Simulation summary

When orthorhombic LaTlOSe2 (space group Aem2, no. 39) (using the LaInOSe2 cell parameters) is calculated with PBEsol, the theoretical direct gap E_g,dir is 0.342 eV. We ran SevenNet-0 (machine-learned potential) on MoPd4 (space group R-3m) (+1.5% biaxial strain in the (0001) plane) and found that its lowest optical phonon frequency at Γ (imaginary shown as negative) is 53.15 cm^-1. When rhombohedral GaAl6As7 (space group R3m, no. 160) is calculated with PBEsol+D3(BJ), the atomic volume is 22 A^3/atom. We ran MACE-MPA-0 (machine-learned potential) on orthorhombic MnFe2In3 (space group Cmmm, no. 65) and found that its Hill shear modulus is 38.88 GPa, its Hill Young's modulus E_H is 100.4 GPa, its highest Γ-point phonon frequency of the simulation cell is 198.8 cm^-1, its VRH Poisson's ratio is 0.291, its longitudinal wave speed c_L in a polycrystal is 3.977 km s⁻¹ and its aggregate shear-wave velocity V_S is 2.158 km s⁻¹. When cubic BaSrAgBi (space group F-43m, no. 216) is calculated with AM05, the E_form is -0.6 eV/atom. When pyrite-type SiN2 (+1% strain applied along the [110] axis) is calculated with r2SCAN, the lowest optical phonon frequency at Γ (imaginary shown as negative) is 414.0 cm^-1, the ⟨ε_∞⟩ is 5.227 and the mean long-wavelength refractive index is 2.286. We ran HSE06+BSE on rhombohedral K3MoO3F3 (space group R3, no. 146) and found that its ground-state direct-exciton binding energy is 3.479 eV and its optical gap (lowest bright exciton) is 3.619 eV. When orthorhombic ZrNb3C2N2 (space group Pmmm, no. 47) is calculated with PET-OMAD-S (machine-learned potential), the E_form is -1.1 eV/atom. When trigonal ScCu2GaO4 (space group P-3m1, no. 164) is calculated with r2SCAN+D3(BJ)-ATM (remark: doubtful), the directional harmonic mean hole mass ⟨1/m_h*⟩⁻¹ is 2.216 m_0. We ran r2SCAN+rVV10 on trigonal ordered W0.5Mo0.5S1.5Se0.5 (space group P3m1, no. 156) (under 2 GPa pressure) and found that its atomic volume is 18 A^3/atom. We ran MACE-MPA-0 (machine-learned potential) on orthorhombic TaAu (space group Cmme, no. 67) (under 10 GPa pressure) (remark: doubtful: it relaxed to a cell whose proportions differ from the given one's by over 8%; without LO-TO splitting) and found that its highest optical phonon frequency at Γ is 146 cm^-1. When monoclinic Na4AuIBrCl (space group P2/m, no. 10) is calculated with PBEsol, the ⟨ε_∞⟩ is 3.784 and the mean long-wavelength refractive index is 1.945. We ran PBEsol on hexagonal LaCuSi (space group P-6m2, no. 187) and found that its average DOS within approximately ±0.2 eV of the Fermi level is 0.724 states/eV per atom, its average Fermi velocity is 2.720 10⁵ m/s, its polarization-averaged intraband plasma energy is 3.002 eV, its intraband plasma frequency ω_p (E ∥ ab) is 3.390 eV, its Drude plasma energy ħω_p along the c axis is 2.016 eV and its ρ_0λ averaged over transport directions is 22.69 10⁻¹⁶ Ω m². When InAuSb2 (space group Pmm2) is calculated with PBEsol (remark: doubtful: the cells may differ in a second way, such as a distortion that only some of them made, so their differences needn't come from the stated change), the average DOS within approximately ±0.2 eV of the Fermi level is 0.434 states/eV per atom and the average Fermi velocity is 9.271 10⁵ m/s. We ran LDA on cubic Sc2AlTl (space group Fm-3m, no. 225) and found that its E_form is -0.4 eV/atom. When rhombohedral Zr2Cu3Si (space group R-3m, no. 166) (using the Zr2Rh3Si cell parameters) is calculated with N12 (remark: doubtful: a missing or small moment may come from starting with too little spin, or none), the net spin moment is 0.0 μB per atom. When tetragonal Ti2ZnGa (space group P4/mmm, no. 123) is calculated with HSE06, the lowest optical phonon frequency at Γ (imaginary shown as negative) is 132.7 cm^-1. We ran r2SCAN on WMoPt2 (space group Pmmm) and found that its average DOS within approximately ±0.2 eV of the Fermi level is 0.746 states/eV per atom, its average Fermi velocity is 3.856 10⁵ m/s, its polarization-averaged intraband plasma energy is 5.969 eV and its ρ_0λ averaged over transport directions is 8.209 10⁻¹⁶ Ω m². When trigonal Hf3C2F (space group P-3m1, no. 164) (using the Hf3C2N cell parameters) is calculated with SevenNet-0 (machine-learned potential) (remark: without LO-TO splitting), the highest optical phonon frequency at Γ is 586 cm^-1. When CrCu3 (space group Pm-3m) is calculated with WC (remark: not the ground state; doubtful: it includes the strain energy of another functional's geometry), the E_form is 0.2 eV/atom. When rhombohedral ordered Mg0.2Zn0.8S0.6Se0.4 (space group R3m, no. 160) is calculated with PBEsol, the static k value is 9. We ran PBEsol on monoclinic CuAg3In2 (space group P2/m, no. 10) (remark: doubtful: it relaxed to a cell whose proportions differ from the given one's by over 8%) and found that its longitudinal wave speed c_L in a polycrystal is 3.522 km s⁻¹, its aggregate shear-wave velocity V_S is 1.339 km s⁻¹ and its Debye temperature from elastic constants is 174.5 K. We ran PBEsol on monoclinic NaRuO3 (space group P2_1/m, no. 11) and found that its longitudinal wave speed c_L in a polycrystal is 4.891 km s⁻¹, its aggregate shear-wave velocity V_S is 2.586 km s⁻¹ and its Debye temperature from elastic constants is 377.3 K. We ran PET-OMAD-S (machine-learned potential) on TaW4 (space group P-1) and found that its highest Γ-point phonon frequency of the simulation cell is 217.3 cm^-1. We ran HSE06 on tetragonal titanium tritelluride (space group P4/mmm, no. 123) and found that its net spin moment is 0.5 μB per atom. We ran PBEsol on orthorhombic TiMnIrNi (space group Pmmm, no. 47) (remark: not the ground state; doubtful: it relaxed to a cell whose proportions differ from the given one's by over 8%) and found that its atomic volume is 13 A^3/atom. When orthorhombic ordered Sn0.25Ge0.75 (space group Pmn2_1, no. 31) is calculated with PBEsol, the average DOS within approximately ±0.4 eV of the Fermi level is 0.091 states/eV per atom. We ran PET-OMAD-S+D3(BJ) (machine-learned potential) on trigonal YAgS2 (space group P-3m1, no. 164) and found that its Hill shear modulus is 27.00 GPa, its Hill Young's modulus E_H is 72.73 GPa, its elastic stiffness c11 is 126.4 GPa, its elastic stiffness c12 is 56.15 GPa, its elastic stiffness c13 is 51.45 GPa and its elastic stiffness c33 is 143.3 GPa. We ran r2SCAN+SOC on rhombohedral In2Al5As4Bi3 (space group R3m, no. 160) (+1.6% strain applied along the [1-100] axis) and found that its strain energy E_s is 1.669 meV atom⁻¹ and its stress along the uniaxial loading direction (positive for tension) is 1.182 GPa. When monoclinic CoFe3Cu (space group P2/m, no. 10) is calculated with r2SCAN, the net spin moment is 2.1 μB per atom. We ran r2SCAN on monoclinic KIn3F4 (space group Pm, no. 6) and found that its crystal density is 4.727 g/cm3, its average nearest-neighbor distance ⟨d_NN⟩ is 2.315 angstrom, its lattice parameter along the a axis is 5.740 angstrom, its length of lattice vector b is 4.697 angstrom, its unit-cell parameter c is 6.019 angstrom and its conventional unit cell angle β is 95.81 deg. When trigonal CsLuSe2 (space group P-3m1, no. 164) is calculated with r2SCAN, the E_form is -1.9 eV/atom.